DFT results

Task: estimate the PET-OMat-S (machine-learned potential) result for Re<sub>Cd</sub> in CdCu<sub>2</sub>GeTe<sub>4</sub> (I-42m) (on 1 of 4 sublattice sites).
Answer: substitution energy 2.94 eV

Task: estimate the TM result for Si<sub>Ga</sub> in GaPSe<sub>3</sub>Te (P1) (on 1 of 6 sublattice sites) (remark: doubtful: it includes the strain energy of another functional's geometry).
Answer: substitution energy 1.23 eV

Q: What does rev-vdW-DF2 give for Pt substituting for Zr in rock-salt ZrN (Fm-3m) (1 in 27) (remark: doubtful: it includes the strain energy of another functional's geometry)?
A: The substitution energy is 5.75 eV.

Task: estimate the r2SCAN meta-GGA result for As<sub>Sb</sub> in CSbTi<sub>6</sub> (R-3) (on 1 of 4 sublattice sites).
Answer: substitution energy -0.31 eV

Task: estimate the PET-MAD-S 1.6 (machine-learned potential) result for Y<sub>Sc</sub> in C15 Ir<sub>2</sub>Sc (Fd-3m) (on 1 of 8 sublattice sites).
Answer: substitution energy -0.19 eV

Task: estimate the r2SCAN+D3(BJ)-ATM result for Mg<sub>Na</sub> in CNa<sub>2</sub>S<sub>3</sub> (C2/c) (on 1 of 12 sublattice sites).
Answer: substitution energy 0.43 eV

Task: estimate the r2SCAN+rVV10 result for Cu<sub>Mg</sub> (next to 12 Co, 3 Mg and 1 Nb) in Co<sub>8</sub>Mg<sub>3</sub>Nb (P3m1) (on 1 of 9 sublattice sites) (remark: doubtful: it includes the strain energy of another functional's geometry).
Answer: substitution energy 0.47 eV

Q: What does r2SCAN meta-GGA give for N<sub>O</sub> in BCl<sub>2</sub>CsO<sub>3</sub>Zn<sub>2</sub> (R32) (on 1 of 12 sublattice sites)?
A: The substitution energy is 4.57 eV.